Computed values

low-density a-InGaZnO4 (ρ = 5.24 g/cm³), O atom (bonded to 2 In and 2 Zn; 3.71 Å from the defect) at interstitial H (charge -1; as a hydroxyl; nearest metals Zn at 2.7 Å, In at 2.8 Å, Ga at 2.8 Å, In at 3.0 Å and Zn at 3.1 Å) / LAK on r2SCAN geometries (remark: such values missed their lab check; a learned potential made the glass; metals trap two of the electrons, and in HSE06 such forms are almost never as stable as charge +1; includes a lasting rearrangement of the glass) / ¹⁷O C_Q: 2.05 MHz